Simulation summary

formula; space group; case; functional; remark; calculated energy band gap [eV]
Br2Cd; -; sheet, uniaxially strained in-plane by +1%, normal to a shortest lattice vector; HSE06; -; 4.26
AgSe; I4/m; -2.4% uniaxial strain along [001]; HSE06; -; 0.00
NaTe; P63/mmc; at 0.5 GPa; r2SCAN; doubtful: the cell's symmetry or starting geometry may have kept it from a lower structure; 0.00
Br6CaInPbTl; R3; -; HSE06; -; 3.91